Compound, Symmetry, Functional, Result
Fe2AsI8, Cm, r2SCAN+U+rVV10, "electrons per atom (filled shells, Fe 3d) 6.2; band centre from the valence band top (filled shells, Fe 3d) -4.79 eV; electrons per atom (filled shells, As 4s) 2.0; band centre from the valence band top (filled shells, As 4s) -10.41 eV; electrons per atom (filled shells, As 4p) 2.7; electrons per atom (filled shells, I 5p) 5.3"
BaPd(IO3)4, P1, r²SCAN, "electrons per atom (filled shells, O 2p) 4.9; band centre from the valence band top (filled shells, O 2p) -3.04 eV"
YNi2Sb, P63/mmc, r²SCAN, "electrons per atom (filled shells, Y 4d) 2.3; band centre from the Fermi level (filled shells, Y 4d) -2.56 eV; electrons per atom (filled shells, Ni 3d) 8.9; band centre from the Fermi level (filled shells, Ni 3d) -1.87 eV; electrons per atom (filled shells, Sb 5s) 1.5; band centre from the Fermi level (filled shells, Sb 5s) -10.64 eV"
Cs3HgCd2F9, P-3m1, r²SCAN, "electrons per atom (filled shells, F 2p) 5.8; band centre from the valence band top (filled shells, F 2p) -2.11 eV"
C10H8I2N2O2Pb, C2/c, r2SCAN+rVV10, "electrons per atom (filled shells, N 2p) 2.2; band centre from the valence band top (filled shells, N 2p) -6.95 eV; electrons per atom (filled shells, H 1s) 0.6; band centre from the valence band top (filled shells, H 1s) -6.22 eV; electrons per atom (filled shells, Pb 6s) 1.9; band centre from the valence band top (filled shells, Pb 6s) -6.28 eV"
MgTi2(PO4)3, R-3c, r2SCAN+U, "electrons per atom (filled shells, Ti 3d) 2.0; band centre from the valence band top (filled shells, Ti 3d) -5.22 eV; electrons per atom (filled shells, P 3p) 1.0; band centre from the valence band top (filled shells, P 3p) -7.99 eV; electrons per atom (filled shells, O 2p) 5.1; band centre from the valence band top (filled shells, O 2p) -5.70 eV"
Ca4ZnGa2, R-3m, r²SCAN, "electrons per atom (filled shells, Zn 3d) 10; band centre from the Fermi level (filled shells, Zn 3d) -7.14 eV; electrons per atom (filled shells, Ga 4s) 1.6; band centre from the Fermi level (filled shells, Ga 4s) -5.72 eV; electrons per atom (filled shells, Ga 4p) 3.6; band centre from the Fermi level (filled shells, Ga 4p) -0.97 eV"
ZrIrIn, P-62m, r²SCAN, "electrons per atom (filled shells, In 5p) 2.3; band centre from the Fermi level (filled shells, In 5p) -3.06 eV"
Cs3Rb4AgF8, C2/m, r²SCAN, "electrons per atom (filled shells, F 2p) 5.8; band centre from the valence band top (filled shells, F 2p) -2.00 eV"
Ba3Pd2Ag4, C2/m, r²SCAN, "electrons per atom (filled shells, Ba 5p) 6.0; band centre from the Fermi level (filled shells, Ba 5p) -13.82 eV; electrons per atom (filled shells, Pd 4d) 9.7; band centre from the Fermi level (filled shells, Pd 4d) -2.15 eV; electrons per atom (filled shells, Ag 4d) 9.9; band centre from the Fermi level (filled shells, Ag 4d) -4.77 eV"
Ta3Nb7, C2/m, r²SCAN, "electrons per atom (filled shells, Ta 5d) 3.9; band centre from the Fermi level (filled shells, Ta 5d) -1.66 eV; electrons per atom (filled shells, Nb 4d) 4.3; band centre from the Fermi level (filled shells, Nb 4d) -1.66 eV"
Ba2W3O10, C2/m, r2SCAN+U, "electrons per atom (filled shells, Ba 5p) 5.9; band centre from the valence band top (filled shells, Ba 5p) -12.35 eV; electrons per atom (filled shells, W 5d) 3.2; band centre from the valence band top (filled shells, W 5d) -5.51 eV; electrons per atom (filled shells, O 2p) 4.9; band centre from the valence band top (filled shells, O 2p) -4.37 eV"
TlPaGeO5, C2/c, r²SCAN, "electrons per atom (filled shells, Pa 5f) 1.5; band centre from the valence band top (filled shells, Pa 5f) -2.40 eV; electrons per atom (filled shells, Ge 4s) 0.6; band centre from the valence band top (filled shells, Ge 4s) -7.43 eV; electrons per atom (filled shells, Ge 4p) 0.9; band centre from the valence band top (filled shells, Ge 4p) -4.24 eV"
Cr4Al13Si4, F-43m, r²SCAN, "electrons per atom (filled shells, Cr 3d) 5.6; band centre from the Fermi level (filled shells, Cr 3d) -2.18 eV; electrons per atom (filled shells, Al 3p) 2.0; band centre from the Fermi level (filled shells, Al 3p) -4.38 eV; electrons per atom (filled shells, Si 3p) 2.8; band centre from the Fermi level (filled shells, Si 3p) -4.30 eV"
HfZrBi4, P2/m, r2SCAN+rVV10, "electrons per atom (filled shells, Hf 5d) 3.0; band centre from the Fermi level (filled shells, Hf 5d) -1.70 eV; electrons per atom (filled shells, Zr 4d) 3.1; band centre from the Fermi level (filled shells, Zr 4d) -1.58 eV; electrons per atom (filled shells, Bi 6s) 1.8; band centre from the Fermi level (filled shells, Bi 6s) -10.79 eV"
Ca4Ag3Au, Pmm2, r²SCAN, "electrons per atom (filled shells, Ag 4d) 9.9; band centre from the Fermi level (filled shells, Ag 4d) -5.17 eV; electrons per atom (filled shells, Au 5d) 9.9; band centre from the Fermi level (filled shells, Au 5d) -4.75 eV"